Task: estimate the r²SCAN result for SnGeSe2 [Pmmm].
Answer: density 5.846 g/cm³ and mean distance to the nearest neighbour 2.915 Å

Q: What does PBEsol give for Ni<sub>4</sub>CoY<sub>2</sub>Si<sub>3</sub> [P-4m2]?
A: The density is 6.420 g/cm³, the mean distance to the nearest neighbour is 2.429 Å, the lattice constant a is 3.895 Å, the lattice constant c is 9.474 Å and the mean distance from the Si site to its first shell of neighbours is 2.298 Å.